formula & case & functional & remark & energy relative to 3 perovskite SrHfO3 + 1 rock-salt SrO [meV per formula unit] \\
\hline
RP Sr4Hf3O10 & fully relaxed & r2SCAN+rVV10 & not checked against measurements; the Ruddlesden-Popper cell can't hold tilts that may lower it & 114.6 \\